Calculated properties

Ba2ZnSeO6 (Fm-3m) (+2.4% uniaxial strain along [001], other dimensions held) was studied in r2SCAN, where its theoretical band gap equals 0.00 eV.
Within rVV10, Sn₂ZrS₆ (R-3) (remark: doubtful: the gap is so narrow that the bands may be inverted) is found to have an electron effective mass of 0.51 electron masses.
CdCaAs (C2/m) was studied in PBEsol, where its volume equals 24.9 Å³ per atom.
ordered NbV₃Si₀.₅Ge₁.₅ (C2) was studied in PBEsol, where its mean distance from the Nb site to its 15 nearest neighbours equals 2.914 Å.
Within PBEsol, Hf5Fe4Al (P4/mmm) is found to have a lowest optical phonon at the zone centre (negative if imaginary) of 44.23 cm⁻¹.
ScTiMn2Cu8Ga4 (I4/mmm) was studied in PET-OMat-S (machine-learned potential) (remark: without LO-TO splitting), where its highest zone-center phonon equals 271 cm⁻¹.
Within PET-MAD-S 1.6+D3(BJ) (machine-learned potential), PoBiBr (P3m1) is found to have a formation energy of -0.57 eV per atom.
CuNi₂Mo (I4/mmm) (lattice fixed to that of MoPd₂Cu) was studied in PBEsol, where its density of states within about 0.2 eV of the Fermi level equals 1.305 states/eV per atom, its mean Fermi velocity equals 1.685 10⁵ m/s and its largest spin moment on one atom equals 0.000 μB.
fcc Ar (Fm-3m) (at 3 GPa) was studied in r²SCAN+D3(BJ), where its electron effective mass equals 0.49 electron masses. When Ar (solid, Fm-3m) at ambient pressure is measured, the electron mass is 0.5 m_e (from Wannier series of Xe impurity, impurity exciton spectra).
Zr8Co6PdPt (P2/m) was studied in r2SCAN, where its volume equals 17.2 Å³ per atom.
Within Stillinger-Weber (force field), Cd4ZnHgSe6 (P1) is found to have a shear modulus (Hill average) of 28.97 GPa, a Young's modulus (Hill average) of 74.10 GPa, a Poisson's ratio (Hill average) of 0.279, a longitudinal speed of sound in a polycrystal of 3.927 km/s, a transverse speed of sound in a polycrystal of 2.175 km/s and an elastic Debye temperature of 240.8 K.
AlCo₄Mn₂Ge (P4/mmm) (+1.5% strain applied along the [001] axis) was studied in r2SCAN, where its magnetic moment equals 1.14 μB per atom.
Tl₂Pt₃SeS (R3m) was studied in r2SCAN (remark: doubtful: it relaxed to a cell whose proportions differ from the given one's by over 8%), where its elastic constant C33 equals 15.29 GPa, its elastic constant C44 equals 18.89 GPa, its Poisson's ratio (Hill average) equals 0.370, its longitudinal speed of sound in a polycrystal equals 1.938 km/s, its transverse speed of sound in a polycrystal equals 0.879 km/s and its elastic Debye temperature equals 105.1 K.
InAu₂Ti₃ (P4/mmm) (under 16 GPa pressure) was studied in PBEsol (remark: doubtful), where its largest spin moment on one atom equals 0.000 μB.
Pb₂GeO₄ (Pmc2₁) was studied in HSEsol, where its theoretical band gap equals 1.01 eV.
CoVSi (P-62m) was studied in r2SCAN, where its magnetic moment equals 0.39 μB per atom.
Ti6CrMn5 (Cmmm) was studied in MACE-MPA-0 (machine-learned potential), where its bulk modulus equals 158 GPa.
Sn₄AuAg₂ (R-3m) (under 2.5 GPa pressure) was studied in HSE06, where its theoretical band gap equals 0.00 eV.
Within HSE06, OsCrTa₂ (P4/mmm) is found to have a bulk modulus of 281 GPa.
InGa2AlP4 (I-4) was studied in r²SCAN+D3(BJ), where its theoretical band gap equals 1.97 eV.
Within HSE06, NaCuSe (Cmme) (+1% biaxial strain in the (001) plane) is found to have an onset of strong absorption (10 per μm) of 4.038 eV, a reflectance at 589 nm of 15.44 %, a refractive index at 589 nm of 2.295, an extinction coefficient at 589 nm of 0.000, a refractive index at 193 nm of 1.976 and an extinction coefficient at 193 nm of 1.557.
Cu₅Co₄ (I4/mmm) was studied in MACE-MPA-0 (machine-learned potential), where its formation energy equals 0.15 eV per atom.
ordered ScNbFeSi₀.₅Ge₁.₅ (Cm) (under biaxial strain of +0.75% in the (100) plane) was studied in HSE06, where its volume equals 15.8 Å³ per atom.
AgCa₂ (I4/mcm) was studied in PBEsol, where its theoretical band gap equals 0.00 eV.